Simulation summary

| formula | space group | case | functional | specific surface energy [J m-2] |
|---|---|---|---|---|
| Pd4InSn | Pmc21 | (010) surface | DFT (r2SCAN) | 1.35 |
| Mg1 Pt1 Y1(11-21) surface | P-62m | - | DFT (r2SCAN) | 1.14 |